Compound; System; Functional; Remark; ¹⁷O C_Q [MHz]
amorphous InGaZnO4 (cooled at 270 K/ps); "O atom (bonded to 4 In; 3.43 Å from the defect) at interstitial H (charge -1; as H on metal; nearest metals In at 1.8 Å, In at 1.9 Å, In at 2.6 Å, Zn at 3.2 Å and In at 3.6 Å)"; HSE06 on r²SCAN geometries; "such values missed their lab check; a learned potential made the glass; usually not the lowest form at this charge"; -1.42